First-principles data

[Pb(NH2OH)2(H2O)4]2+ (solvent: water), octahedral, singlet, ligand bound by 1 O on N and 1 amine N, protonated at O on N and amine N; ligand, in any protonation state: hydroxylamine; B3LYP-D4/C-PCM with 12 explicit outer waters; mean bond length from Pb to the ligand's O on N: 2.518 Å; mean bond length from Pb to the ligand's amine N: 2.578 Å; mean bond length from Pb to water: 2.749 Å; number of hydrogen bonds donated to the outer waters: 8; number of hydrogen bonds accepted from the outer waters: 5